Compound, Symmetry, System, Functional, Remark, Result
ZnInGaO4, R3m, "As on Zn's site, ordered model, charge +1", HSE06 (partly with r²SCAN force constants) + T-matrix, "not checked against measurements; the defect's scattering is probably a little low; a weak resonance can come from the cell's size; the real, disordered material conducts heat much less well", resonant frequency of phonon–defect scattering 1.9 THz
transition state of the gas-phase abstraction Mo(N(CH3)2)4 + OH → Mo(CH3NCH2)(N(CH3)2)3 + H2O, -, on the doublet surface, ωB97X-D3(BJ), spin-contaminated, imaginary frequency magnitude 966 1/cm; length of the extra molybdenum-oxygen bond connecting the two reaction partners 2.25 Å; Mayer bond order of the additional Mo–O bond between the two reactants 0.52; net Hirshfeld charge on the first reactant moiety 0.11 e; α minus β electron population on the first reactant's atoms 1.01
isolated neutral Ni–Pt atom pair, -, "unrestricted formalism, lowest electronic state obtained", scalar-relativistic PBE0, unlike r2SCAN's, number of excess majority-spin electrons at a distance of 1.1 Å 0.00
surface reaction of acac ligands with adsorbed HCOOH to adsorbed Hacac and HCOO on Ru(10-15), -, "Hacac: acetylacetone (enol), acac: acetylacetonate", optB88-vdW//rev-vdW-DF2, not checked against measurements, Δ_rE for separately adsorbed species -0.69 eV